Simulation summary

1. amorphous oxide of In and Zn in the atomic ratio 1:3, In atom (bonded to 5 O; 2.54 Å from the defect) at an O vacancy holding two H (charge +2; as one H on metal and a hydroxyl; the missing O was bonded to 3 In and 1 Zn; nearest metals Zn at 2.1 Å, In at 2.1 Å, In at 2.2 Å, In at 2.7 Å and Zn at 2.8 Å): LAK on r2SCAN geometries (remark: such values missed their lab check, which had only other elements; a learned potential made the glass) quadrupole coupling C_Q of ¹¹⁵In 142 MHz
2. solid C3H9Cl3N2Si (SMILES CN(C)N(C)[Si](Cl)(Cl)Cl), molecular crystal, space group P21/c, 4 formula units per primitive cell: r2SCAN+rVV10//rev-vdW-DF2 (remark: the same calculation in rev-vdW-DF2 missed its lab check on differences between like compounds; melting and decomposition are ignored) log10 of the vapor pressure in Pa (-25 °C) -1.2, log10 of the vapor pressure in Pa (25 °C) 1.5, log10 of the vapor pressure in Pa (75 °C) 3.5, sublimation temperature at a vapor pressure of 1 Torr 311 K
3. Rh thermal ALD on Rh(211) with Rh(CH$_{2}$CHCH$_{2}$)(CO)$_{2}$ as the precursor and O$_{3}$ as the co-reactant, doses: 10 Pa for 2 s then 100 Pa for 10 s, with 5 s purges: a mean-field microkinetic model on RPBE//rev-vdW-DF2 (worse than guessing on published processes) (remark: this model missed its lab check; every site acts as a step edge in the model; the precursor already loosens a ligand as it lands; the model has no sink for the precursor's carbon, so any that stays limits growth; saturation is unsure, as dense layers rebuild the surface; the window has gaps; near this end, may be a numerical spike) lowest temperature of the ALD window (scanned from 50 to 400 °C) 150 °C
4. AlH(acac) adsorbed on Ni(111), acac: acetylacetonate: optB88-vdW//rev-vdW-DF2 (remark: the same calculation in rev-vdW-DF2 missed its lab check) formation energy (against Al(s), CH4(g), H2O(g) and H2(g)) 1.44 eV
5. shorted MIM capacitor with a wurtzite Ga$_{0.67}$Sc$_{0.33}$N(0001) dielectric and Al(111) electrodes, 8 cation planes thick, ordered alloy with zigzag chains of the rarer cation, fcc Al strained to fit the film, single domain: r2SCAN+rVV10 (remark: not checked against measurements; an electrode reconstructed; an interface reacted) out-of-plane polarization in the film's middle as a share of the bulk's 102 %
6. amorphous InGaZnO4 of low density (4.75 g/cm³), In atom (bonded to 5 O; to 6 O without the defect; 2.42 Å from the defect) at an O vacancy (charge 0; the missing O was bonded to 2 In and 1 Ga; nearest metals Ga at 1.9 Å, In at 1.9 Å, In at 2.4 Å, Zn at 3.3 Å and Zn at 3.4 Å): HSE06 on r2SCAN geometries (remark: such values missed their lab check, which had only other elements; a learned potential made the glass; the structure isn't a minimum in HSE06) quadrupole coupling C_Q of ¹¹⁵In 194 MHz
7. gaseous SiF4(PMe3), name: tetrafluoro(trimethylphosphine)silicon: ωB97M-V//ωB97X-D3(BJ) change in the cation's energy on relaxing from the neutral's geometry (the cation is in loosely held pieces) -2.07 eV
8. CuAuSn (I4/mmm), (110) top surface, current along [1-10], single crystal with fully diffuse surfaces: r2SCAN + a Boltzmann size-effect model (remark: not checked against measurements; its bulk resistivity comes from a calculation that missed its lab check) thin-film resistivity at 295 K (5 nm thick) 17.3 μΩ cm, thin-film resistivity at 295 K (10 nm thick) 13.2 μΩ cm, thin-film resistivity at 295 K (20 nm thick) 11.1 μΩ cm
9. Mo thermal ALD on Mo(110) with Mo(C$_{6}$H$_{6}$)(CO)$_{3}$ as the precursor and HCOOH as the co-reactant, doses: 10 Pa for 2 s then 100 Pa for 10 s, with 5 s purges: a mean-field microkinetic model on rev-vdW-DF2 (worse than guessing on published processes) (remark: this model missed its lab check; the model has no sink for the precursor's carbon, so any that stays limits growth; saturation is unsure, as dense layers rebuild the surface; rests on which adsorbates are assumed to crowd each other; the precursor may go on decomposing, so the real window may end far lower; the film may be impure) lowest temperature of the ALD window (scanned from 50 to 400 °C) 325 °C
10. amorphous SiO2 with 4.1 OH per nm², reaction [C2H3O2]* + Ru(C6H6)(chd) → [C2H3O2]Ru(C6H6)* + chd (Ru(C6H6)(chd) = (benzene)(1,3-cyclohexadiene)ruthenium) at a full inhibitor layer of acetic acid (bound by AcOH + OH* → C2H3O2* + H2O; 3.4 per nm²), 1.45 nm² cell, gas at 10 Pa: transition-state theory on rev-vdW-DF2//r2SCAN+rVV10 (remark: not checked against measurements; from a constrained structure, not a true saddle; one patch of a glass that a learned potential made; the products lie above the transition state; the slab has a lower form; with estimated vibrations) log10 of the net rate per site in s⁻¹, ignoring competing reactions (150 °C) -29.8, log10 of the net rate per site in s⁻¹, ignoring competing reactions (250 °C) -24.4, log10 of the net rate per site in s⁻¹, ignoring competing reactions (350 °C) -20.7
11. Rh(CH$_{2}$CHCH$_{2}$)$_{3}$(ads) → Rh(CH$_{2}$CHCH$_{2}$)$_{2}$(CH$_{2}$CCH$_{2}$)(ads) + H(ads) on Si-terminated RhSi(011) (MnP type, axes b < a < c): harmonic transition-state theory on rev-vdW-DF2 (remark: this method missed its lab check on barriers) log10 of the forward rate constant in s⁻¹ (200 °C) 5.9, log10 of the forward rate constant in s⁻¹ (300 °C) 7.2, log10 of the forward rate constant in s⁻¹ (400 °C) 8.1, log10 of the backward rate constant in s⁻¹ (300 °C, per site at unit coverages) -3.4, log10 of the reaction probability per collision from the gas (300 °C) -0.2
12. iridium (Fm-3m), unsupported (111) film with a thickness of 0.22 nm, made, 1 atomic layer, 300 K, current along [1-21]: RPBE on rescaled r2SCAN geometries (remark: not checked against measurements; the relaxation wasn't fully converged) ballistic conductance per width (Fermi level shifted by -0.2 eV) 9.73 G₀/nm, ballistic conductance per width (Fermi level shifted by -0.1 eV) 9.70 G₀/nm, ballistic conductance per width (Fermi level shifted by +0.1 eV) 8.99 G₀/nm, ballistic conductance per width (Fermi level shifted by +0.2 eV) 8.48 G₀/nm
13. an N dangling bond (backed by three Ga) near the interface of Al2O3 on GaN(0001), 1.1 Å into the GaN from interface 2, the N face, (000-1), of GaN against Al2O3, total charge 0, reaction: N• + H2 → N-H + H: r2SCAN+rVV10 (remark: one path at one site in one model; the released atom ends up bonded, not free; not checked against measurements) energy of the final state relative to the neutral dangling bond alone and H2 in the gas -0.29 eV, reaction energy from separated reactants to separated products -0.17 eV
14. C16 copper dialuminide, S$_{Cu}$: DFT-PBEsol (remark: not checked against measurements) change in formation energy at a hydrostatic volume change of -1.5% 74 meV, change in formation energy at a hydrostatic volume change of +1.5% -77 meV, change in formation energy at -2% biaxial strain in the (001) plane 1 meV, change in formation energy at -1% strain under uniaxial stress along [100] in the most favourable orientation -3 meV, change in formation energy at +1% strain under uniaxial stress along [100] in the most favourable orientation -10 meV
15. gaseous HfCl4(NH3)⁻, doublet, anion of: amminetetrachlorohafnium: ωB97X-D3(BJ) highest Hirshfeld spin population on one Cl atom 0.06, Hirshfeld spin population on the ammine ligand 0.06
16. NbRh$_{3}$ (P6$_{3}$/mmc): r2SCAN + Boltzmann transport with electron-phonon scattering (remark: this method missed its lab check on Hall coefficients for a constant mean free path) ordinary weak-field Hall coefficient at 295 K (negative if electron-like) (field along a) 2.94 ×10⁻¹⁰ m³/C, ordinary weak-field Hall coefficient at 295 K (negative if electron-like) (field along c) 5.79 ×10⁻¹⁰ m³/C, ordinary weak-field Hall coefficient at 295 K (negative if electron-like) (averaged over directions) 3.89 ×10⁻¹⁰ m³/C, phonon-limited Hall mobility at 295 K (from the means over directions) 36 cm²/(V s)